Simulation summary

We ran GGA-PBEsol on an (010)-oriented 180° domain boundary in polar orthorhombic HfO2, space group Pca2_1 (tetragonal distortion pattern preserved, polar layers aligned, strain perpendicular to the polar axis of 0% along a and +1.5% along b) (remark: not checked against measurements) and found that its γDW is 357.1 mJ/m², its Eb for whole-wall migration by one step, oxygen staying within its cation tetrahedron is 73.6 mJ/m² and its polarisation jump ΔP across the wall, oxygen not leaving its cation tetrahedron is 104.4 μC/cm².